At the r2SCAN level, RbLaCr2O8 (P4/nnc) shows an electron occupation of the 3d subshell per chromium atom of 3.9, a chromium 3d band centre (filled states only, valence band top at zero) of -3.64 eV, an electron occupation of the 2p subshell per oxygen atom of 4.7 and an oxygen 2p band centre (filled states only, valence band top at zero) of -2.01 eV.
At the r2SCAN level, monoclinic Ag2RuO4 (C2/m) shows an electron occupation of the 4d subshell per silver atom of 9.6, a normalized first moment of the occupied Ag 4d projected density of states about E_F of -3.27 eV, an electron occupation of the 4d subshell per ruthenium atom of 5.6, a normalized first moment of the occupied Ru 4d projected density of states about E_F of -4.26 eV, an electron occupation of the 2p subshell per oxygen atom of 4.8 and a normalized first moment of the occupied O 2p projected density of states about E_F of -3.95 eV.
At the r2SCAN level, tetragonal MnFeNi6 (P4/mmm) shows an electron occupation of the 3d subshell per manganese atom of 5.7, a normalized first moment of the occupied Mn 3d projected density of states about E_F of -2.65 eV, an electron occupation of the 3d subshell per iron atom of 6.6, a normalized first moment of the occupied Fe 3d projected density of states about E_F of -3.68 eV, an electron occupation of the 3d subshell per nickel atom of 8.8 and a normalized first moment of the occupied Ni 3d projected density of states about E_F of -2.34 eV.
At the r2SCAN level, MoSb2O6 (P-1) shows an electron occupation of the 2p subshell per oxygen atom of 4.9 and an oxygen 2p band centre (filled states only, valence band top at zero) of -3.25 eV.
According to r2SCAN, Rh3InGa2 (P4/mmm) has an electron occupation of the 4s subshell per gallium atom of 1.0, a normalized first moment of the occupied Ga 4s projected density of states about E_F of -7.95 eV, an electron occupation of the 4p subshell per gallium atom of 2.0 and a normalized first moment of the occupied Ga 4p projected density of states about E_F of -4.55 eV.
At the r2SCAN level, trigonal RbNaHfF6 (P-31c) shows an electron occupation of the 4p subshell per rubidium atom of 6.0, a rubidium 4p band centre (filled states only, valence band top at zero) of -5.87 eV, an electron occupation of the 5d subshell per hafnium atom of 1.5, a hafnium 5d band centre (filled states only, valence band top at zero) of -1.83 eV, an electron occupation of the 2p subshell per fluorine atom of 5.6 and a fluorine 2p band centre (filled states only, valence band top at zero) of -0.84 eV.
At the r2SCAN level, orthorhombic Ta2NbRh3 (Pmma) shows an electron occupation of the 5d subshell per tantalum atom of 3.9, a normalized first moment of the occupied Ta 5d projected density of states about E_F of -2.63 eV, an electron occupation of the 4d subshell per niobium atom of 4.1, a normalized first moment of the occupied Nb 4d projected density of states about E_F of -2.50 eV, an electron occupation of the 4d subshell per rhodium atom of 8.2 and a normalized first moment of the occupied Rh 4d projected density of states about E_F of -3.14 eV.
At the r2SCAN level, orthorhombic V2CrGe6 (C222) shows an electron occupation of the 4p subshell per germanium atom of 2.7 and a normalized first moment of the occupied Ge 4p projected density of states about E_F of -4.53 eV.
At the r2SCAN level, Ca2Pd3O8 (C2/m) shows an electron occupation of the 4d subshell per palladium atom of 7.8, a palladium 4d band centre (filled states only, valence band top at zero) of -3.80 eV, an electron occupation of the 2p subshell per oxygen atom of 4.9 and an oxygen 2p band centre (filled states only, valence band top at zero) of -2.94 eV.
According to r2SCAN, orthorhombic Hf4ZnN2 (Cmcm) has an electron occupation of the 5d subshell per hafnium atom of 2.9, a normalized first moment of the occupied Hf 5d projected density of states about E_F of -2.75 eV, an electron occupation of the 3d subshell per zinc atom of 9.9, a normalized first moment of the occupied Zn 3d projected density of states about E_F of -7.65 eV, an electron occupation of the 2p subshell per nitrogen atom of 4.1 and a normalized first moment of the occupied N 2p projected density of states about E_F of -5.33 eV.
At the r2SCAN level, tetragonal MnPt15In4 (P4/mmm) shows an electron occupation of the 5p subshell per indium atom of 2.1 and a normalized first moment of the occupied In 5p projected density of states about E_F of -4.75 eV.
According to r2SCAN, La2Pt4InSb3 (P-4m2) has an electron occupation of the 5s subshell per indium atom of 1.2, a normalized first moment of the occupied In 5s projected density of states about E_F of -6.09 eV, an electron occupation of the 5p subshell per indium atom of 2.1, a normalized first moment of the occupied In 5p projected density of states about E_F of -3.47 eV, an electron occupation of the 5s subshell per antimony atom of 1.5 and a normalized first moment of the occupied Sb 5s projected density of states about E_F of -10.36 eV.
At the r2SCAN level, orthorhombic V5As (Cmmm) shows an electron occupation of the 3d subshell per vanadium atom of 4.0, a normalized first moment of the occupied V 3d projected density of states about E_F of -1.57 eV, an electron occupation of the 4s subshell per arsenic atom of 1.5, a normalized first moment of the occupied As 4s projected density of states about E_F of -12.64 eV, an electron occupation of the 4p subshell per arsenic atom of 3.8 and a normalized first moment of the occupied As 4p projected density of states about E_F of -4.92 eV.
According to r2SCAN, orthorhombic Y2Ir3Ge4 (Cmce) has an electron occupation of the 4p subshell per germanium atom of 2.8 and a normalized first moment of the occupied Ge 4p projected density of states about E_F of -3.88 eV.
At the r2SCAN+rVV10 level, trigonal Cs3CaIn2Br9 (P-3m1) shows an electron occupation of the 5p subshell per cesium atom of 6.0, a normalized first moment of the occupied Cs 5p projected density of states about E_F of -9.21 eV, an electron occupation of the 5s subshell per indium atom of 1.4, a normalized first moment of the occupied In 5s projected density of states about E_F of -4.76 eV, an electron occupation of the 5p subshell per indium atom of 1.3 and an electron occupation of the 4p subshell per bromine atom of 5.6.
At the r2SCAN level, K2Al(SO4)F3 (Pbcn) shows an electron occupation of the 3p subshell per potassium atom of 6.0, a potassium 3p band centre (filled states only, valence band top at zero) of -10.46 eV, an electron occupation of the 3p subshell per aluminum atom of 0.6, an aluminum 3p band centre (filled states only, valence band top at zero) of -5.15 eV, an electron occupation of the 3p subshell per sulfur atom of 1.2 and a sulfur 3p band centre (filled states only, valence band top at zero) of -5.78 eV.
At the r2SCAN+rVV10 level, monoclinic AgBiO2 (P21/m) shows an electron occupation of the 2p subshell per oxygen atom of 5.0 and an oxygen 2p band centre (filled states only, valence band top at zero) of -3.00 eV.
According to r2SCAN, HfCo2Zn (Fm-3m) has an electron occupation of the 5d subshell per hafnium atom of 3.5, a normalized first moment of the occupied Hf 5d projected density of states about E_F of -2.32 eV, an electron occupation of the 3d subshell per cobalt atom of 7.9, a normalized first moment of the occupied Co 3d projected density of states about E_F of -1.69 eV, an electron occupation of the 3d subshell per zinc atom of 9.9 and a normalized first moment of the occupied Zn 3d projected density of states about E_F of -6.88 eV.
According to r2SCAN+U, trigonal LiInNpBr6 (P-31c) has an electron occupation of the 5s subshell per indium atom of 1.9, an indium 5s band centre (filled states only, valence band top at zero) of -2.21 eV, an electron occupation of the 5p subshell per indium atom of 0.8, an electron occupation of the 6d subshell per neptunium atom of 2.2, an electron occupation of the 5f subshell per neptunium atom of 3.8 and a neptunium 5f band centre (filled states only, valence band top at zero) of -1.89 eV.
According to r2SCAN, orthorhombic Ca4Ni4Sn3 (Cmcm) has an electron occupation of the 3d subshell per nickel atom of 9.0, a normalized first moment of the occupied Ni 3d projected density of states about E_F of -1.60 eV, an electron occupation of the 5s subshell per tin atom of 1.6, a normalized first moment of the occupied Sn 5s projected density of states about E_F of -7.75 eV, an electron occupation of the 5p subshell per tin atom of 3.8 and a normalized first moment of the occupied Sn 5p projected density of states about E_F of -2.50 eV.
According to r2SCAN, orthorhombic CaAuGaAl (Cmc21) has an electron occupation of the 3p subshell per aluminum atom of 2.5 and a normalized first moment of the occupied Al 3p projected density of states about E_F of -3.04 eV.
At the r2SCAN level, orthorhombic SmRhBi (Pnma) shows an electron occupation of the 6p subshell per bismuth atom of 3.4 and a normalized first moment of the occupied Bi 6p projected density of states about E_F of -3.28 eV.
At the r2SCAN level, tetragonal LaCuGeF (P4/nmm) shows an electron occupation of the 4s subshell per germanium atom of 1.4, a normalized first moment of the occupied Ge 4s projected density of states about E_F of -8.71 eV, an electron occupation of the 4p subshell per germanium atom of 3.2, a normalized first moment of the occupied Ge 4p projected density of states about E_F of -2.55 eV, an electron occupation of the 2p subshell per fluorine atom of 5.5 and a normalized first moment of the occupied F 2p projected density of states about E_F of -7.22 eV.
At the r2SCAN level, trigonal Pd6BP (P-31c) shows an electron occupation of the 4d subshell per palladium atom of 9.2, a normalized first moment of the occupied Pd 4d projected density of states about E_F of -3.07 eV, an electron occupation of the 2p subshell per boron atom of 2.3, a normalized first moment of the occupied B 2p projected density of states about E_F of -4.85 eV, an electron occupation of the 3p subshell per phosphorus atom of 3.3 and a normalized first moment of the occupied P 3p projected density of states about E_F of -5.30 eV.